First-principles data

H2O* + Br* → HBr* + OH* on Mo(111) was studied in harmonic transition-state theory on optB88-vdW//rev-vdW-DF2 (remark: the same calculation in rev-vdW-DF2 missed its lab check on barriers; the saddle is mainly another motion than the bond's breaking), where its log10 of the forward rate constant in s⁻¹ (200 °C, per site at unit coverages) equals -2.4, its log10 of the forward rate constant in s⁻¹ (300 °C, per site at unit coverages) equals 0.1, its log10 of the forward rate constant in s⁻¹ (400 °C, per site at unit coverages) equals 1.9 and its log10 of the backward rate constant in s⁻¹ (300 °C, per site at unit coverages) equals 11.8.
Within harmonic transition-state theory on optB88-vdW//rev-vdW-DF2, CH2C(O)O* + O* → CHC(O)O* + OH* on Rh(211) (remark: the same calculation in rev-vdW-DF2 missed its lab check on barriers) is found to have a log10 of the forward rate constant in s⁻¹ (200 °C, per site at unit coverages) of -1.9, a log10 of the forward rate constant in s⁻¹ (300 °C, per site at unit coverages) of 0.6, a log10 of the forward rate constant in s⁻¹ (400 °C, per site at unit coverages) of 2.4 and a log10 of the backward rate constant in s⁻¹ (300 °C, per site at unit coverages) of 0.4.
the reaction Ta(HBr)NBr4* → TaNBr4* + HBr* on N-terminated ε-TaN(10-11) was studied in harmonic transition-state theory on r²SCAN+rVV10//rev-vdW-DF2 (remark: the same calculation in rev-vdW-DF2 missed its lab check on barriers; the barrier may be too low, as DFT didn't follow the whole path), where its log10 of the forward rate constant in s⁻¹ (200 °C) equals 11.9, its log10 of the forward rate constant in s⁻¹ (300 °C) equals 12.2, its log10 of the forward rate constant in s⁻¹ (400 °C) equals 12.3 and its log10 of the backward rate constant in s⁻¹ (300 °C, per site at unit coverages) equals -6.5.
Within harmonic transition-state theory on RPBE//rev-vdW-DF2, the SiH3Cl_ads → SiH3_ads + Cl_ads step on the Ru/Si-terminated surface of CsCl-type RuSi(110) (remark: the saddle has no imaginary mode on a rigid slab; it probably has a faster way to split) is found to have a log10 of the forward rate constant in s⁻¹ (200 °C) of 2.4, a log10 of the forward rate constant in s⁻¹ (300 °C) of 4.2, a log10 of the forward rate constant in s⁻¹ (400 °C) of 5.5, a log10 of the backward rate constant in s⁻¹ (300 °C, per site at unit coverages) of 8.1 and a log10 of the reaction probability per collision from the gas (300 °C) of -4.3.
the reaction Ru(tmm)(CO)3* → Ru(CO)3* + tmm* on Ru(0001) precovered with 1.9 tmm per nm² (1.59 nm² cell, tmm: trimethylenemethane) was studied in harmonic transition-state theory on r²SCAN+rVV10//rev-vdW-DF2 (remark: the same calculation in rev-vdW-DF2 missed its lab check on clean surfaces' barriers; DFT didn't follow the whole path; may be too fast, as any rise to the separated fragments isn't counted), where its log10 of the forward rate constant in s⁻¹ (200 °C) equals 0.0, its log10 of the forward rate constant in s⁻¹ (300 °C) equals 2.2, its log10 of the forward rate constant in s⁻¹ (400 °C) equals 3.8 and its log10 of the reaction probability per collision from the gas (300 °C, if the layer doesn't block it) equals 0.0.
Within harmonic transition-state theory on optB88-vdW//rev-vdW-DF2, the reaction Co(tmeda)* → Co(CH3N(CH2)CH2CH2N(CH3)CH3)* + H* on Si-terminated CoSi2(111) (tmeda: tetramethylethylenediamine) (remark: the same calculation in rev-vdW-DF2 missed its lab check on barriers) is found to have a log10 of the forward rate constant in s⁻¹ (200 °C) of 1.9, a log10 of the forward rate constant in s⁻¹ (300 °C) of 4.0, a log10 of the forward rate constant in s⁻¹ (400 °C) of 5.5 and a log10 of the backward rate constant in s⁻¹ (300 °C, per site at unit coverages) of 4.9.
Within harmonic transition-state theory on RPBE//rev-vdW-DF2, the reaction cyclo[CH2CH2CHCHCH]* → CpH* + H* on Si/Ti-terminated C54-TiSi2(131) (axes a < b < c) is found to have a log10 of the forward rate constant in s⁻¹ (200 °C) of 8.4, a log10 of the forward rate constant in s⁻¹ (300 °C) of 9.2, a log10 of the forward rate constant in s⁻¹ (400 °C) of 9.8 and a log10 of the backward rate constant in s⁻¹ (300 °C, per site at unit coverages) of 10.1.
Within harmonic transition-state theory on r²SCAN+rVV10//rev-vdW-DF2, the reaction W(CH3NCH2)(N(CH3)2)* → W(N(CH3)2)* + CH3NCH2* on Si-terminated tetragonal WSi2(112) (remark: the same calculation in rev-vdW-DF2 missed its lab check on barriers; a much lower path may exist; an earlier saddle may be higher) is found to have a log10 of the forward rate constant in s⁻¹ (200 °C) of 0.0, a log10 of the forward rate constant in s⁻¹ (300 °C) of 2.5 and a log10 of the forward rate constant in s⁻¹ (400 °C) of 4.3.
O atom transfer from adsorbed CO2 to the Si-terminated TaSi2(10-12) surface, leaving CO* was studied in harmonic transition-state theory on rev-vdW-DF2 (remark: this method missed its lab check on barriers; the surface itself rearranges), where its log10 of the forward rate constant in s⁻¹ (200 °C) equals 9.1, its log10 of the forward rate constant in s⁻¹ (300 °C) equals 10.1, its log10 of the forward rate constant in s⁻¹ (400 °C) equals 10.7 and its log10 of the backward rate constant in s⁻¹ (300 °C, per site at unit coverages) equals -4.4.
Within harmonic transition-state theory on rev-vdW-DF2, conversion of the ring species cyclo[CH(CH2CH3)CH2CH2CH2CH2]* to cyclo[C(CH2CH3)CH2CH2CH2CH2]* with release of H* onto Ir(111) (remark: this method missed its lab check on barriers; further bonds break past the saddle) is found to have a log10 of the forward rate constant in s⁻¹ (200 °C) of 6.6, a log10 of the forward rate constant in s⁻¹ (300 °C) of 7.7, a log10 of the forward rate constant in s⁻¹ (400 °C) of 8.5, a log10 of the backward rate constant in s⁻¹ (300 °C, per site at unit coverages) of 8.6 and a log10 of the reaction probability per collision from the gas (300 °C) of -1.6.
Within harmonic transition-state theory on RPBE//rev-vdW-DF2, the reaction CH3NC(CH3)N* → CH3C(N)NCH2* + H* on Cu(111) is found to have a log10 of the forward rate constant in s⁻¹ (200 °C) of -1.9, a log10 of the forward rate constant in s⁻¹ (300 °C) of 0.6, a log10 of the forward rate constant in s⁻¹ (400 °C) of 2.4 and a log10 of the backward rate constant in s⁻¹ (300 °C, per site at unit coverages) of 7.6.
Within harmonic transition-state theory on rev-vdW-DF2, the reaction H2* → 2 H* on Al/Sc-terminated Al3Sc(111) precovered with 13.8 N per nm² (1.16 nm² cell) (remark: this method missed its lab check on clean surfaces' barriers; the surface itself rearranges; the layer rearranges into a lower form than its reference; counts from the reactant's rearranged layer; the layer is metastable) is found to have a log10 of the forward rate constant in s⁻¹ (200 °C) of 3.1, a log10 of the forward rate constant in s⁻¹ (300 °C) of 4.3, a log10 of the forward rate constant in s⁻¹ (400 °C) of 5.1 and a log10 of the backward rate constant in s⁻¹ (300 °C, per site at unit coverages) of -6.0.
the reaction AlH(acac)* → Al(acac)* + H* on Al-terminated RuAl(100) (acac: acetylacetonate) was studied in harmonic transition-state theory on r²SCAN+rVV10//rev-vdW-DF2 (remark: the same calculation in rev-vdW-DF2 missed its lab check on barriers), where its log10 of the forward rate constant in s⁻¹ (200 °C) equals -2.4, its log10 of the forward rate constant in s⁻¹ (300 °C) equals 0.4, its log10 of the forward rate constant in s⁻¹ (400 °C) equals 2.4 and its log10 of the backward rate constant in s⁻¹ (300 °C, per site at unit coverages) equals 8.9.
WCl5* + H* → WCl4* + HCl* on W(110) was studied in harmonic transition-state theory on rev-vdW-DF2 (remark: this method missed its lab check on barriers; the barrier may be far too high, as the path may not begin at the reactant's lowest pose; only an estimate, as no saddle converged), where its log10 of the forward rate constant in s⁻¹ (200 °C, per site at unit coverages) equals -9.4, its log10 of the forward rate constant in s⁻¹ (300 °C, per site at unit coverages) equals -5.0, its log10 of the forward rate constant in s⁻¹ (400 °C, per site at unit coverages) equals -1.9 and its log10 of the backward rate constant in s⁻¹ (300 °C, per site at unit coverages) equals 6.9.
Within harmonic transition-state theory on RPBE//rev-vdW-DF2, the formation of MoO(NH2)Cl3* and HCl* from MoO(NH2)Cl4* and H* on the (001) facet of β-Mo2N terminated by both molybdenum and nitrogen (remark: a much lower path may exist; only an estimate, as no saddle converged) is found to have a log10 of the forward rate constant in s⁻¹ (200 °C, per site at unit coverages) of -0.5, a log10 of the forward rate constant in s⁻¹ (300 °C, per site at unit coverages) of 2.0, a log10 of the forward rate constant in s⁻¹ (400 °C, per site at unit coverages) of 3.9 and a log10 of the backward rate constant in s⁻¹ (300 °C, per site at unit coverages) of -10.0.
Hf(NH)Br2(ads) → HfBr2(ads) + NH(ads) on mixed-terminated (Hf/N) HfN(100) was studied in harmonic transition-state theory on optB88-vdW//rev-vdW-DF2 (remark: the same calculation in rev-vdW-DF2 missed its lab check on barriers; the program warned about an electronic state), where its log10 of the forward rate constant in s⁻¹ (200 °C) equals -8.4, its log10 of the forward rate constant in s⁻¹ (300 °C) equals -4.6, its log10 of the forward rate constant in s⁻¹ (400 °C) equals -2.0 and its log10 of the backward rate constant in s⁻¹ (300 °C, per site at unit coverages) equals 7.6.
the reaction Ni(CO)4* → Ni(CO)3* + CO* on Al/Ni-terminated NiAl(110) precovered with 6.4 CO per nm² (periodic surface cell of 0.94 square nanometres) was studied in harmonic transition-state theory on rev-vdW-DF2 (remark: this method missed its lab check on clean surfaces' barriers; may be too fast, as any rise to the separated fragments isn't counted), where its log10 of the forward rate constant in s⁻¹ (200 °C) equals 6.9, its log10 of the forward rate constant in s⁻¹ (300 °C) equals 7.6 and its log10 of the forward rate constant in s⁻¹ (400 °C) equals 8.0.